rock-salt MgO, Pt incorporated on the Mg sublattice, charge +1, spin 1/2, about D4h symmetry, nucleus: Mg with 6 O at 2.07 to 2.15 Å, 3.01 Å from the atom with the most spin, mean of 8 alike by PBEsol on HSE06 geometries (remark: the isotropic part lacks core polarization) → isotropic part of the ²⁵Mg hyperfine tensor 0.64 MHz, ²⁵Mg axial hyperfine parameter b (A∥ = a + 2b) -0.12 MHz